DFT results

When a Si atom (bonded to 2 O at 1.63 to 1.66 Å and 2 Si at 2.37 to 2.43 Å; 3.8 Å from the defect's centre; 2.1 Å into the Si from the interface) at a Si vacancy (charge 0; 2.1 Å into the Si from the interface) in a stack of SiO₂ on Si(001) with in-plane ε_xx = ε_yy = +1.5% (tensile) is calculated with HSE06 hybrid DFT (remark: one small model of the interface; atoms move off their sites), the intrinsic-atomic-orbital (IAO) charge of Si (ground state) is 1.07 e.